First-principles data

crystal	space group	system	experimental value	theory	remark	result
HfSi	Cmmm	-	-	MACE-MPA-0 (machine-learned potential)	without LO-TO splitting	maximum zone-center phonon frequency (no LO-TO splitting) 307 cm⁻¹
YBiAl$_2$O$_6$	I$\bar{4}$2m	-	-	r²SCAN	doubtful	reciprocal of the direction-averaged inverse hole effective mass 1.605 m_0
B1 NaBr	-	(001) in-plane biaxial strain of +4.5%	unstrained NaBr (NaCl structure, Fm-3m): density = 3.2 g/cm³	PBEsol	-	ρ 3.047 g/cm³; avg. NN distance r$_{NN}$ 2.916 Å; shortest Na–neighbor distance in the first coordination shell 2.916 Å; longest Na–X distance (X = first-shell neighbor) 3.101 Å; strain component in the direction normal to (001) -1.723 %
Sn$_2$CO$_6$	C222	-	-	SCAN	doubtful: it includes the strain energy of another functional's geometry	enthalpy of formation -1.17 eV/atom
2H-GaP	-	(0001) in-plane biaxial strain of -1.5%	-	r²SCAN	-	strain component in the direction normal to (0001) 0.537 %
LiZr$_2$S$_4$	C2/m	(100) in-plane biaxial strain of -2.4%	-	PBEsol	-	DOS near E$_F$ (about ±0.2 eV) 0.281 states/eV per atom; strain energy per atom 12.31 meV per atom; average in-plane stress (tensile positive) -4.375 GPa
GaAlS$_3$	C2/m	-	-	vdW-DF-C09	doubtful: it includes the strain energy of another functional's geometry	enthalpy of formation -1.03 eV/atom
In8WSSe6	P3m1	+2.25% shear strain between [1-100] and [11-20]	-	r²SCAN+rVV10	-	avg. NN distance r$_{NN}$ 2.618 Å; shortest Se–neighbor distance in the first coordination shell 2.460 Å; longest Se–X distance (X = first-shell neighbor) 2.641 Å